r²SCAN with half a core hole gives an O atom (neighbours Zn at 1.90 Å (which has 4 O), In at 2.07 Å (5 O), In at 2.11 Å (5 O); 2.89 Å from the defect) at an O vacancy (charge +2; the missing O was bonded to 3 In and 1 Zn; nearest metals Zn at 2.1 Å, In at 2.5 Å, In at 2.6 Å, In at 2.8 Å and Zn at 3.1 Å) in amorphous multicomponent oxide with In, Ga and Zn cations in a mole ratio of 5:1:3 (1 eV broadening, energy scale calibrated to ZnO's measured peak) (remark: such values missed their lab check; a learned potential made the glass; includes a lasting rearrangement of the glass) an O K-edge absorption onset at a cross section of 0.25 Mb of 530.81 eV, an O K-edge XAS centroid (528–548 eV) of 538.70 eV, an energy of the 1st of 4 peaks in the oxygen K-edge X-ray absorption spectrum of 532.5 eV, an absorption peak position E$_{peak}$ at the O K edge (peak 2 of 4) of 535.0 eV, a position of the 3rd of 4 oxygen K-edge X-ray absorption peaks of 539.0 eV and a photon energy of the 4th of 4 absorption maxima at the oxygen K edge of 543.9 eV. r²SCAN+rVV10 predicts that a freestanding ZrO$_2$ membrane with (001) faces and 3 cation layers, derived from the polar oIII polymorph (Pca2_1) (polar axis c, with 2 H2O taken up on each face and 1 × (H⁺ taken off on the positive face and H⁺ added on the negative face) per 27 Å² cell) (remark: not checked against measurements; the bare film is only metastable; sensitive to the arrangement of H) has an IP − IP_bare (each from the bulk valence band edge and averaged over both faces) of -1.44 eV. HISS + one-dimensional multiphonon theory with HSE06 coupling predicts that Mn substituting for Ti in tetragonal SrTiO$_3$ (net spin 3 μB at charge 0 and 4 μB at charge -1) (remark: the carrier changes its orbital on the way; depends on the cell's size; may include a distortion of the host itself; from an extrapolated curve; such values missed their lab check badly, and real capture can be far faster) has a direct multiphonon electron capture cross-section at 300 K, charge state 0 of 4.1e-16 cm². r2SCAN predicts that trigonal SiO$_2$ (P3$_1$21) (α-quartz structure, in tension along [2-1-10], other stresses relaxed) (remark: past the first instability in r2SCAN) has a true stress at 27.5% elongation of 37.6 GPa.